First-principles data

compound; space group; case; theory; result
rock-salt titanium(IV) carbide; -; substitutional Sc on the Ti site (Sc_Ti), 1 in every 16 substituted; DFT-r2SCAN; "lattice parameter a 4.352 angstrom; mean dopant-site bond length (CN = 6) 2.231 angstrom; volume change per atom 1.335 %"
WMoSe2Te2; Cm; -; rev-vdW-DF2; "lattice parameter a 28.07 angstrom; lattice constant b 3.417 angstrom; c 5.900 angstrom; crystal density 8.316 g/cm3; average nearest-neighbour interatomic distance 2.605 angstrom; conventional-cell β 102.1 degrees"
Ga2AlAs3; #8; -; DFT-PBE; "lattice parameter a 15.06 angstrom; lattice constant b 4.054 angstrom; c 9.673 angstrom; crystal density 4.573 g/cm3; average nearest-neighbour interatomic distance 2.482 angstrom; conventional-cell β 105.8 degrees"
Cd3In2SnO8; #1; -; DFT-PBEsol; "lattice parameter a 3.481 angstrom; lattice constant b 6.283 angstrom; c 9.359 angstrom"
hafnium zirconate (HfZrO4); #115; substitutional Bi on the Zr site (Bi_Zr), 1 in every 4 substituted; DFT-PBE; "lattice parameter a 3.636 angstrom; c 5.328 angstrom; mean dopant-site bond length (CN = 4) 2.219 angstrom; volume change per atom 3.113 %"
HfSnO4; #113; substitutional Ge on the Hf site (Ge_Hf), 1 in every 4 substituted; DFT-PBEsol; "lattice parameter a 4.757 angstrom; c 6.352 angstrom; mean dopant-site bond length (CN = 6) 1.942 angstrom; volume change per atom -3.118 %"
hafnium(IV) selenide (HfSe2); -; two-dimensional crystal; DFT-PBEsol; "lattice parameter a 3.711 angstrom; height difference Δz between the highest and lowest atoms 3.143 angstrom"
Mg4AlSb; #166; substitutional Ag on the Mg site (Ag_Mg) (10-fold site), 1 in every 16 substituted; DFT-PBEsol; "lattice parameter a 4.647 angstrom; c 23.83 angstrom; mean dopant-site bond length (CN = 10) 3.095 angstrom; volume change per atom -0.960 %"
In2Al3As5; #119; -; DFT-PBEsol; "lattice parameter a 4.129 angstrom; c 29.15 angstrom; crystal density 4.577 g/cm3; average nearest-neighbour interatomic distance 2.500 angstrom; shortest interatomic distance d_min 2.470 angstrom"
BiSb3SeTe5; #160; substitutional Br on the Se site (Br_Se), 1 in every 4 substituted; PBE+D3(BJ); "lattice parameter a 4.291 angstrom; c 59.06 angstrom; mean dopant-site bond length (CN = 3) 3.058 angstrom; volume change per atom 0.938 %"
InGa3Al2N6; #8; substitutional O on the N site (O_N) (next to 3 Al and 1 Ga), 1 in every 18 substituted; DFT-r2SCAN; "lattice parameter a 11.88 angstrom; lattice constant b 3.214 angstrom; c 7.678 angstrom; mean dopant-site bond length (CN = 4) 1.994 angstrom; volume change per atom 0.850 %"
IrPt3Al6; P3m1; -; DFT-PBEsol; "lattice parameter a 4.183 angstrom; c 10.40 angstrom"
WMoSe3Te; #156; substitutional I on the Se site (I_Se) (site 2 of 6), 1 in every 18 substituted; PBE+D3(BJ); "lattice parameter a 3.337 angstrom; c 26.14 angstrom; mean dopant-site bond length (CN = 3) 2.786 angstrom; volume change per atom 1.332 %"
WMo2S6; -; two-dimensional crystal; DFT-PBEsol; "lattice parameter a 5.444 angstrom; average nearest-neighbour interatomic distance 2.394 angstrom; height difference Δz between the highest and lowest atoms 3.124 angstrom; mean nearest-neighbour (NN) distance of molybdenum for a coordination number of 6 2.394 angstrom"
Ta2NbC3; #164; substitutional Ti on the Nb site (Ti_Nb), 1 in every 4 substituted; DFT-r2SCAN; "lattice parameter a 3.153 angstrom; c 7.717 angstrom; mean dopant-site bond length (CN = 6) 2.218 angstrom; volume change per atom -0.747 %"
Cd5S3SeTe; #8; -; DFT-PBEsol; "lattice parameter a 7.347 angstrom; lattice constant b 4.242 angstrom; c 17.57 angstrom"